{"formula": "uncovered (111) face of CoSi₂ with a terminal silicon–cobalt–silicon trilayer", "case": "surface Co atom (bonded to 7 Si, and to Mo of the adsorbate; 0.8 Å below the adsorbate-free surface's top heavy atom) beside intact adsorbed MoOCl4, surface coverage 0.91 nm⁻²", "xc": "r²SCAN on r²SCAN+rVV10 geometries", "remark": "partly dissociated, with a bond stretched by over 18%; at best metastable, as a reacted form is lower", "initial-state Bader charge of Co (no core hole) [e]": -1.24, "final-state partial charge on Co from Bader analysis, including the charge of the core hole [e]": -0.92}
{"formula": "Co interstitial in a-La₂Hf₂O₇", "case": "charge: +2, configurational average over supercells", "xc": "DFT (r2SCAN)", "remark": "a learned potential made the glass", "Bader charge on the cobalt (Co) atom before migration [e]": 1.24, "total magnetic moment in the initial state of migration [μ_B]": 3, "nearest-neighbor distance of Co in the initial state of migration [Å]": 1.92, "network deformation energy of the glass in the initial configuration of the diffusion hop [eV]": 3.12}
{"formula": "an extra Co atom in amorphous Al3O3N", "case": "charge +1, mean over cells' lowest sites", "xc": "DFT (r2SCAN)", "remark": "a learned potential made the glass", "Bader effective charge of Co, positive for electron loss [e]": 0.66, "net spin magnetization [μ_B]": 2}
{"formula": "MoSi₂ (molybdenum disilicide)", "sg": "I4/mmm, no. 139", "case": "cleavage fracture on a (001) plane decorated with Co_Mo substitutional defects, C11b structure, 2.44 Co per nm² or 1 per 4 primitive cells of the plane, neutral cell, cut between atomic planes 1.33 Å apart, with Si outermost on both sides, with Co in the crystal before cleaving", "xc": "DFT (r2SCAN)", "QTAIM atomic charge q(Co) [e]": -0.15, "shortest cobalt-silicon distance [Å]": 2.572, "μ(Co) [μ_B]": 1.12, "length increase ΔL perpendicular to the sheet [Å]": -0.05}
{"formula": "Co interstitial in a-Sc₂O₃", "case": "q = +3, ensemble mean over amorphous models, lowest-energy site in each", "xc": "DFT (r2SCAN)", "remark": "a learned potential made the glass", "Bader effective charge of Co, positive for electron loss [e]": 1.40, "net spin magnetization [μ_B]": 2}
{"formula": "Co interstitial in a-GeO₂", "case": "q = +1, ensemble mean over amorphous models, lowest-energy site in each", "xc": "DFT (r2SCAN)", "remark": "a learned potential made the glass", "Bader effective charge of Co, positive for electron loss [e]": 0.94, "net spin magnetization [μ_B]": 2}
{"formula": "Ta", "sg": "Im-3m", "case": "Co on Ta's site at the top of the slip by 1/2[1-11] on (110)", "xc": "DFT (r2SCAN)", "Bader charge on Co at the site closest to the fault plane [e]": -0.92, "distance between cobalt and its closest atom, for Co on the site nearest the fault plane [Å]": 2.646, "Bader charge of Co far from the fault [e]": -0.82, "nearest-neighbor distance of Co far from the fault [Å]": 2.784, "ΔV_rel at a site remote from the fault plane [Å^3]": -6.9}
{"formula": "extra Co in BPSG doped at 3 B and 2 P per 14 Si", "case": "charge: +1, configurational average over supercells", "xc": "DFT (r2SCAN)", "remark": "the glass is a bond-switching model", "Bader charge on the cobalt (Co) atom before migration [e]": 0.83, "total magnetic moment in the initial state of migration [μ_B]": 2, "nearest-neighbor distance of Co in the initial state of migration [Å]": 1.92, "network deformation energy of the glass in the initial configuration of the diffusion hop [eV]": 0.49}